First-principles data

formula  space group  theory  result
CdSbO2Cl  P21/m  HSE06  calculated band gap E$_{g}$ 3.49 eV
Al$_{9}$Ni$_{3}$La$_{2}$  No. 15  r²SCAN  mean atomic volume 16.8 Å^3/atom
MoNd$_{2}$Te$_{4}$O$_{14}$  No. 2  r²SCAN  distance between the nearest molybdenum and oxygen atoms 1.75 angstrom; distance between the nearest tellurium and oxygen atoms 1.83 angstrom; distance between the nearest neodymium and oxygen atoms 2.28 angstrom
SrLi$_{2}$GeS$_{4}$  No. 121  r²SCAN  K$_{0}$ 45 GPa
Ru$_{3}$LuO$_{9}$  No. 11  r2SCAN shifted to the HSE06 gap  calculated onset–gap separation (E$_{onset}$ − E$_{gap}$) 0.08 eV; photon energy at which the direct absorption coefficient reaches 10 μm⁻¹ 1.64 eV; direct absorption coefficient at 589 nm 42 per μm; theoretical maximum power conversion efficiency of a 0.5 μm thick solar cell from direct absorption 30.1 %
Hf$_{4}$C$_{2}$SbP  No. 187  r²SCAN  bare intraband plasma frequency ħω_p 3.48 eV; minimum principal-axis bare plasma energy ħω_p,min 1.30 eV; position of the lowest plasmon resonance 19.84 eV; plasmonic figure of merit −ε′/ε″ at 633 nm 0.03; solar absorptance α$_{s}$ (opaque) 44 %; fraction of daylight transmitted by a 10-nm-thick film 31 %
Ca3Ga2Ge2  C2/m  r²SCAN  imaginary part of the dielectric constant due to interband transitions at 3 eV 13; imaginary part of the dielectric constant due to interband transitions at 5 eV 6.9
Au$_{9}$AgPt$_{2}$  No. 123  r²SCAN  Fermi-level density of states 0.36 per eV per atom
Mg4Co7P6  Im-3m  r²SCAN  imaginary part of the dielectric constant due to interband transitions at 3 eV 14; imaginary part of the dielectric constant due to interband transitions at 5 eV 9.4
CuRbH$_{2}$F$_{8}$  No. 12  r²SCAN  mean Bader charge on rubidium atoms 0.94 e; mean Bader charge on copper atoms 1.92 e; mean Bader charge on hydrogen atoms 0.75 e; mean Bader charge on fluorine atoms -0.55 e
Pt2TeSe3  C2/m  r2SCAN+rVV10  mean Bader charge on platinum atoms 0.02 e; mean Bader charge on tellurium atoms 0.34 e; mean Bader charge on selenium atoms -0.13 e
Rb$_{8}$CmO$_{6}$  No. 2  r2SCAN+rVV10  VBM offset between the two spin channels 0.57 eV; CBM offset between the two spin channels 0.88 eV
NiFe$_{3}$  No. 166  r²SCAN  saturation magnetisation μ_0M_s 2.29 T; Fermi-level spin polarization -49 %
Ga$_{2}$FeTa$_{3}$Zr$_{3}$  No. 189  r²SCAN  resistivity–mean free path product along the worst axis 38.8 ×10⁻¹⁶ Ω m²
Sr4MgIn  P4/mmm  r²SCAN  calculated band gap E$_{g}$ 0.00 eV
Mg$_{3}$IO$_{6}$  No. 148  r2SCAN+SOC  spin splitting of the valence band 0.00 meV; spin-splitting coefficient α$_{VB}$ 0.00 eV Å; magnitude of the conduction-band spin splitting 0.00 meV; conduction-band spin-splitting coefficient α 0.00 eV Å